Simulation summary

α-Ga2O3 (R-3c) containing 2.6×10²¹ cm⁻³ substitutional F on O sites (4.17% site fraction), periodic dopants in the neutral charge state, lattice vectors of the r2SCAN-relaxed undoped host, spin-orbit effects omitted
functional: DFT-r2SCAN
remark: the same calculation in HSE06 missed its lab check
calculated shift in band-gap energy when the undoped host is given as many electrons, balanced by a uniform positive background charge: -0.038 eV
m*_opt (undoped host + jellium, same electron concentration): 0.536 m₀
unscreened ωp of the jellium-compensated pristine host at equal electron concentration: 2.58 eV

α-Ga2O3 (R-3c) containing 1.3×10²¹ cm⁻³ substitutional Cl on O sites (2.08% site fraction), periodic dopants in the neutral charge state, lattice vectors of the r2SCAN-relaxed undoped host, spin-orbit effects omitted
functional: HSE06 on r²SCAN geometries
remark: this method missed its lab check
calculated shift in band-gap energy when the undoped host is given as many electrons, balanced by a uniform positive background charge: -0.138 eV
m*_opt (undoped host + jellium, same electron concentration): 0.411 m₀
unscreened ωp of the jellium-compensated pristine host at equal electron concentration: 2.08 eV